DFT results

1. EuAgTeF (space group P4/nmm): r²SCAN CBM effective mass 0.23 m_e
2. Ge₃Cl₈ (space group F4̄3c), P = 2 GPa: rVV10 CBM effective mass 0.88 m_e
3. beryllium mercury zinc selenide (Be₂HgZn₂Se₅) (space group R3m), uniaxially strained by +1.5% along [112̄0]: r²SCAN CBM effective mass 0.15 m_e
4. potassium gold chloride (KAuCl₄) (space group C2/c), keeping the RbAuCl₄ lattice: PBEsol (remark: doubtful) CBM effective mass 4.18 m_e
5. CO2 (space group P42/mnm): PBEsol+D3 CBM effective mass 1.67 m_e
6. C₃H₆Cl₆Si₃ (space group P1̄), P = 1 GPa: rev-vdW-DF2 (remark: doubtful) CBM effective mass 2.57 m_e
7. CaC₂N₂S₂ (space group C2/c): r²SCAN (remark: doubtful) CBM effective mass 1.48 m_e
8. Li₂SiTe₃ (space group Imm2): HSE06 CBM effective mass 0.31 m_e